Simulation summary

We ran PBEsol+D3 on half-Heusler InLiSi and found that its average volume per atom is 20 A^3/atom.
We ran r2SCAN on tetragonal CHfSiZr (space group P4/mmm, tetragonal) and found that its bulk modulus B_0 is 157 GPa.
When Zn (P63/mmc) is measured, the plasma energy is 10 eV and the plasma energy is 10.01 eV. We ran PBEsol on hcp zinc (space group P63/mmc, hexagonal) and found that its average DOS within approximately ±0.2 eV of the Fermi level is 0.200 states/eV per atom, its avg. Fermi velocity v_F is 13.71 10⁵ m/s, its orientationally averaged unscreened plasma frequency is 9.096 eV, its ħω_p,ab is 8.079 eV, its Drude ħω_p (c-axis component) is 10.85 eV and its direction-averaged resistivity scaling figure of merit (ρ_0λ) is 9.449 10⁻¹⁶ Ω m².
We ran rev-vdW-DF2 on trigonal CaSb2Sn2 (space group P-3m1, trigonal) and found that its average DOS within approximately ±0.2 eV of the Fermi level is 0.576 states/eV per atom.
We ran PBEsol on TaMo2N3 (space group P-62m) and found that its lowest optical-branch frequency at the BZ center (negative for an imaginary mode) is 158.6 1/cm, its basal-plane ρ_e-ph at room temperature is 23.13 μΩ·cm, its ρ_ph(300 K) along c is 23.54 μΩ·cm, its electron-phonon coupling parameter is 0.695 and its electron mean free path at room temperature is 3.937 nm.
When unstrained MgO (NaCl type, Fm-3m) is measured, the band gap is 8.0 eV. When magnesium oxide ((111) in-plane biaxial strain of +1%) is calculated with PBEsol, the theoretical smallest valence-to-conduction band gap at the same k-point is 4.425 eV.
When rhombohedral CdPb3S4 (space group R-3m, rhombohedral) is calculated with PBEsol, the bulk modulus B_0 is 66 GPa.
We ran SCAN on rhombohedral C2HfSi (space group R3m, rhombohedral) (remark: doubtful) and found that its directionally averaged hole effective mass (harmonic mean) is 1.315 mₑ.